Calculated properties

DFT (r2SCAN) run on Sn2Mg4Na (P42/mnm) finished: G-modulus = 19 GPa, Young's modulus E = 49 GPa
DFT (r2SCAN) run on SnPtCa (Pnma) finished: G-modulus = 32 GPa, Young's modulus E = 85 GPa
DFT (r2SCAN) run on Sc3BiTe2 (Immm) finished: G-modulus = 35 GPa, Young's modulus E = 90 GPa
DFT (r2SCAN) run on W2P3 (C2/m) finished: G-modulus = 106 GPa, Young's modulus E = 258 GPa
DFT (LDA) run on SrN2 (I4/mmm) finished: G-modulus = 41 GPa, Young's modulus E = 106 GPa
DFT (r2SCAN) run on Ti3GeC (Cmcm) finished: G-modulus = 106 GPa, Young's modulus E = 262 GPa
r2SCAN+rVV10 run on Ni2NbTe3 (P21/m) finished: G-modulus = 20 GPa, Young's modulus E = 51 GPa
DFT (r2SCAN) run on Rh3PrB (Pm-3m) finished: G-modulus = 81 GPa, Young's modulus E = 212 GPa
r2SCAN+U run on brownmillerite-type Cr2Ca2O5 finished: G-modulus = 66 GPa, Young's modulus E = 171 GPa
DFT (r2SCAN) run on ScZrOsIr (F-43m) finished: G-modulus = 96.9 GPa, Young's modulus E = 250 GPa
DFT (r2SCAN) run on GaCa2GeN (P21/m) finished: G-modulus = 43 GPa, Young's modulus E = 104 GPa
DFT (r2SCAN) run on Zr3Mg3N (Fd-3m) finished: G-modulus = 55 GPa, Young's modulus E = 139 GPa